[r2SCAN] Be₂Cd₂STe₃ (P4̄m2), on the lattice of Be2Zn2STe3 (remark: without LO-TO splitting): highest zone-center phonon frequency = 508 cm-1